{"compound": "the gas-phase reaction Ir(MeCp)(chd) → Ir(MeCp) + chd", "system": "chd: 1,3-cyclohexadiene", "method": "PBE0-D3(BJ)", "shortest Ir-C distance to the leaving ligand in the reactant [Å]": 2.104, "longest Ir-C distance to the leaving ligand in the reactant [Å]": 2.121, "total Wiberg-Mayer bond order to the leaving ligand": 1.98, "Bader charge on the leaving ligand in the reactant [e]": -0.31, "electronic dissociation energy to unrelaxed fragments [kJ/mol]": 706}
{"compound": "gas-phase reaction Ir(MeCp)(chd) → Ir(chd) + MeCp", "system": "chd: 1,3-cyclohexadiene", "method": "PBE0-D3(BJ)", "shortest Ir-C distance to the leaving ligand in the reactant [Å]": 2.173, "longest Ir-C distance to the leaving ligand in the reactant [Å]": 2.252, "total Wiberg-Mayer bond order to the leaving ligand": 1.39, "Bader charge on the leaving ligand in the reactant [e]": -0.23, "electronic dissociation energy to unrelaxed fragments [kJ/mol]": 576}
{"compound": "gas-phase reaction IrCp(chd) → Ir(chd) + Cp", "system": "chd: 1,3-cyclohexadiene", "method": "PBE0-D3(BJ)", "shortest Ir-C distance to the leaving ligand in the reactant [Å]": 2.177, "longest Ir-C distance to the leaving ligand in the reactant [Å]": 2.257, "total Wiberg-Mayer bond order to the leaving ligand": 1.39, "Bader charge on the leaving ligand in the reactant [e]": -0.25, "electronic dissociation energy to unrelaxed fragments [kJ/mol]": 584}
{"compound": "gas-phase reaction Ir(allyl)(cod) → Ir(cod) + allyl", "system": "cod: 1,5-cyclooctadiene", "method": "PBE0-D3(BJ)", "shortest Ir-C distance to the leaving ligand in the reactant [Å]": 2.140, "longest Ir-C distance to the leaving ligand in the reactant [Å]": 2.159, "total Wiberg-Mayer bond order to the leaving ligand": 1.28, "Bader charge on the leaving ligand in the reactant [e]": -0.29, "electronic dissociation energy to unrelaxed fragments [kJ/mol]": 458}
{"compound": "gas-phase reaction Ir(MeCp)(cod) → Ir(MeCp) + cod", "system": "cod: 1,5-cyclooctadiene", "method": "PBE0-D3(BJ)", "shortest Ir-C distance to the leaving ligand in the reactant [Å]": 2.093, "longest Ir-C distance to the leaving ligand in the reactant [Å]": 2.107, "total Wiberg-Mayer bond order to the leaving ligand": 2.27, "Bader charge on the leaving ligand in the reactant [e]": -0.33, "electronic dissociation energy to unrelaxed fragments [kJ/mol]": 714}
{"compound": "gas-phase reaction Ir(MeCp)(C2H4)2 → Ir(C2H4)2 + MeCp", "method": "PBE0-D3(BJ)", "shortest Ir-C distance to the leaving ligand in the reactant [Å]": 2.175, "longest Ir-C distance to the leaving ligand in the reactant [Å]": 2.273, "total Wiberg-Mayer bond order to the leaving ligand": 1.27, "Bader charge on the leaving ligand in the reactant [e]": -0.19, "electronic dissociation energy to unrelaxed fragments [kJ/mol]": 526}